DFT results

Within GGA-PBEsol, MnPt5 (space group Cmmm) is found to have an electron phonon coupling lambda (carriers by spin, minority) of 0.33 and a transport electron phonon coupling (carriers by spin, minority) of 0.35.
Within r²SCAN, Sr5(BO3)3Br (space group C2221) is found to have an elastic constant (C11) of 161 GPa, an elastic constant (C12) of 45.3 GPa, an elastic constant (C13) of 59.2 GPa, an elastic constant (C22) of 104 GPa, an elastic constant (C23) of 54.7 GPa and an elastic constant (C33) of 119 GPa.